Simulation summary

tin lead oxide (SnPb$_2$O$_4$) [#1], +4.5% equibiaxial strain in (001) | r2SCAN+rVV10 (remark: without LO-TO splitting) | highest zone-center phonon frequency 631 cm-1
half-Heusler ScRhTe, +2.25% equibiaxial strain in (001) | DFT-PBEsol (remark: without LO-TO splitting) | highest zone-center phonon frequency 233 cm-1